First-principles data

compound	symmetry	case	functional	single-crystal elastic constant C44 [GPa]	ν_VRH	isotropic aggregate V_P [km/s]	transverse acoustic velocity v_T in polycrystalline form [km/s]	θ_D from elastic constants [K]
YB2	P6/mmm	on the lattice of NpB2	PET-OMat-S (machine-learned potential)	169.2	0.188	8.499	5.268	781.1
CsKNa2Mg4P4	I4mm	-	PET-OMAD-S (machine-learned potential)	8.67	0.254	4.255	2.443	277.2